- trigonal TaSn3SSe7 (P3m1), +0.5% biaxial strain in the (0001) plane: SCAN theoretical band gap 0.00 eV
- cubic K2ZrTaO6 (Fm-3m): HSE06 theoretical band gap 0.00 eV